Computed values

compound  space group  measured  theory  formation enthalpy [eV atom⁻¹]
SrC2  Pa-3  SrC2 (I4/mmm): formation enthalpy = -18 kcal/mol (298 K)  DFT (PBEsol)  0.12